Simulation summary

compound, symmetry, method, lowest q = 0 optical phonon frequency ν_opt (minus sign if imaginary) [cm⁻¹]
Li2Ag3, "I4/mmm, no. 139", MACE-MPA-0 (machine-learned potential), 72.72
ScBN2, "P4/mmm, no. 123", GGA-PBE, -739.8